r2SCAN meta-GGA gives Hf$_3$Pt$_2$C$_2$ (0001) in R-3m, no. 166 a specific surface energy of 0.99 J m⁻². r²SCAN+rVV10 gives Mg$_2$SnSiP$_4$ (010) in P1, no. 1 (remark: may be polar) a specific surface energy of 1.02 J m⁻². r2SCAN meta-GGA gives V$_3$Ni$_{10}$Si (001) in C2/m, no. 12 a specific surface energy of 1.97 J m⁻². r2SCAN meta-GGA predicts that the (110) surface of InGa3Sb3As in Pmn21 has a specific surface energy of 0.46 J m⁻². r2SCAN meta-GGA predicts that the (11-2) surface of Li7BiS2 in C2/m has a specific surface energy of 0.35 J m⁻². r2SCAN meta-GGA gives Al$_2$AsS (0001) in P-3m1, no. 164 a specific surface energy of 0.03 J m⁻². r²SCAN+rVV10 predicts that the (210) surface of CsMgF3 in Pm-3m has a specific surface energy of 0.58 J m⁻². r2SCAN meta-GGA predicts that La$_5$Th$_3$Ge$_6$ (02-21) in R3, no. 146 has a specific surface energy of 1.05 J m⁻². r2SCAN meta-GGA predicts that Ba$_4$Ga$_2$O$_7$ (100) in P2$_1$/c, no. 14 (remark: perhaps lowered by a distortion) has a specific surface energy of 0.60 J m⁻². r2SCAN meta-GGA gives WMoOsB (010) in Cmc2$_1$, no. 36 a specific surface energy of 2.80 J m⁻². r2SCAN meta-GGA gives NiScO$_3$ (112) in P2$_1$/c, no. 14 a specific surface energy of 1.43 J m⁻². r2SCAN meta-GGA predicts that the (110) surface of Cu6Se3S in Cmm2 has a specific surface energy of 0.46 J m⁻².